First-principles data

crystal  space group  functional  result  measured
Nb3SeS3  P6_3/m, hexagonal  r2SCAN+rVV10  D_calc 5.31 g/cm^3; atomization energy per atom 5.81 eV atom⁻¹; total density of states (TDOS) at EF 0.429 per eV per atom  -
Mg2ScSbN4  P2/c, monoclinic  r2SCAN+rVV10  D_calc 5.17 g/cm^3; decomposition energy ΔEd (compound minus competing phases) 42 meV per atom; atomization energy per atom 4.70 eV atom⁻¹  -
FePt  Pmma, orthorhombic  r2SCAN meta-GGA  D_calc 14.88 g/cm^3; decomposition energy ΔEd (compound minus competing phases) 40 meV per atom; atomization energy per atom 5.47 eV atom⁻¹; total density of states (TDOS) at EF 0.52 per eV per atom  FePt (tetraferroplatinum, tetragonal, P4/mmm): density = 15.16 g/cm³
NiMnAl2O6  R3, rhombohedral  r2SCAN+U  D_calc 4.89 g/cm^3; decomposition energy ΔEd (compound minus competing phases) 28 meV per atom  -